We ran r2SCAN+rVV10 on a neutral Zr vacancy in D019 ZrNi3 (space group P63/mmc) (24-atom cell) and found that its electronic density of states near the Fermi level (within about 0.4 eV) is 1.093 states/eV per atom.
When As substituting for S (site 1 of 4) in TaMo3S8 (space group P-6m2) (1 in 24) is calculated with r2SCAN+D3(BJ), the electronic density of states near the Fermi level (within about 0.4 eV) is 0.188 states/eV per atom.